YRh4Ga6 [P-6m2], Co_Rh (10-fold site), 1 in 12 by GGA-PBEsol -> substitution energy 0.91 eV
MgPt7Ge2Bi2 [Fmmm], Sb_Ge, 1 in 4 by MACE-MPA-0 (machine-learned potential) -> substitution energy -0.09 eV
In5GaP4As2 [P-4m2], Sb substituting for P (next to 4 In), 1 in 8 by LDA -> substitution energy 0.52 eV
CuHf2Bi3 [P-4m2], Sb_Bi (8-fold site), 1 in 12 by GGA-PBEsol -> substitution energy -0.66 eV
FrAlGe [P4/nmm], Si_Ge, 1 in 8 by PET-MAD-S 1.6 (machine-learned potential) (remark: doubtful: it relaxed to a cell whose proportions differ from the given one's by over 8%) -> substitution energy 0.37 eV
V3CrMn [C2/c], Cu_Mn, 1 in 6 by WC (remark: doubtful: it includes the strain energy of another functional's geometry) -> substitution energy 1.37 eV
silver chloride [P42/mnm], Cd_Ag, 1 in 16 by rev-vdW-DF2 (remark: doubtful: it includes the strain energy of another functional's geometry) -> substitution energy -0.03 eV
NaH2S2O4 [C2], Se substituting for S (2-fold site), 1 in 8 by PET-OMat-S (machine-learned potential) -> substitution energy 0.16 eV
wolframite-type ScTaO4 [P2/c], V substituting for Sc, 1 in 4 by vdW-DF-C09 (remark: doubtful: it includes the strain energy of another functional's geometry) -> substitution energy 4.05 eV
ZrCuGa [F-43m], Hf_Zr, 1 in 8 by r²SCAN -> substitution energy 0.25 eV
FeSb4 [C2], Ru_Fe, 1 in 6 by GGA-PBEsol -> substitution energy -0.35 eV
BaIn4Ga3 [P4/mmm], Rb_Ba, 1 in 4 by HSE06 -> substitution energy 1.42 eV